DFT results

At the r²SCAN+rVV10 level, tungsten at an interstitial site in rhombohedral Bi$_{3}$SbTe$_{6}$ (R$\bar{3}$m) (alloy with an ordered atomic arrangement) shows a minimum W–Te interatomic distance in charge state +3 of 2.81 Å and a minimum W–Sb interatomic distance in charge state +2 of 2.74 Å.